double perovskite Sr2YBiO6
functional: r2SCAN's bands and phonons, by Fröhlich's formula
dimensionless Fröhlich electron–phonon coupling for the carrier type with the stronger coupling: 6.4